Computed values

## NbTa2N3 (space group No. 26), neutral niobium-site vacancy, 24-atom cell, from the pure elements
PET-OMat-S (machine-learned potential) results
defect formation energy: 3.2 eV

## GaS (space group R-3m), sheet, 3 layers
r²SCAN results
electron affinity: 3.8 eV

## Ti4ZrN5 (001) surface (space group No. 71), 22.7 Å film
optB88-vdW results
remark: doubtful: it includes the strain energy of another functional's geometry
surface energy: 3.0 J/m2

## wurtzite cadmium telluride (11-20) surface (space group No. 186), 14.0 Å film
GGA-PBE results
electron affinity: 4.1 eV
expt.: CdTe (zinc blende, F-43m): electron affinity = 4.28 eV (300 K)